First-principles data

hexagonal YNb₂B₆ in P6/mmm, hexagonal, (101̄0) surface, film thickness 14.1 Å by hybrid DFT (HSE06) -> work function φ 5.2 eV
monoclinic RuNi₄Al₅ in C2/m, monoclinic, (100) surface, film thickness 11.8 Å by DFT (r2SCAN) -> work function φ 4.3 eV